DFT results

We ran DFT-PBEsol on γ-Si3N4 [Fd-3m] (under biaxial strain of +2% in the (111) plane) and found that its elastic strain energy is 16.13 meV/atom and its mean in-plane normal stress in the tension-positive convention is 14.97 GPa.

We ran DFT-PBEsol on LaZn2AlGe [Imm2] and found that its theoretical band-gap energy is 0.00 eV.